Simulation summary

With rev-vdW-DF2, we obtain for h-boron nitride in P6<sub>3</sub>/mmc (biaxially strained by -1.5% in the (0001) plane) a perpendicular strain ε<sub>⊥</sub> along the (0001) normal of -0.255 %.
Calculations on Ga<sub>2</sub>CS in P3m1 with GGA-PBEsol (remark: doubtful) yield a unit-cell edge length a of 3.499 Å, a mean distance to the closest neighbouring atom of 2.087 Å, a minimum first-shell coordination distance d<sub>min</sub> of Ga of 1.973 Å and a first-shell Ga bond distance (max.) of 2.051 Å.